hexagonal TaSn (P6₃mc) by PBE => density of states within about 0.2 eV of the Fermi level 0.957 states/eV per atom
cubic Ba₂TiRuO₆ (Fm3̄m) by r²SCAN => density of states within about 0.2 eV of the Fermi level 0.218 states/eV per atom, spin polarisation near the Fermi level -100 %, largest spin moment on one atom 1.442 μB
Hf2VTaSi4 (Pmmm) by r²SCAN => density of states within about 0.2 eV of the Fermi level 0.454 states/eV per atom
monoclinic TaSnS₄ (P2/m) by PBE => density of states within about 0.2 eV of the Fermi level 0.407 states/eV per atom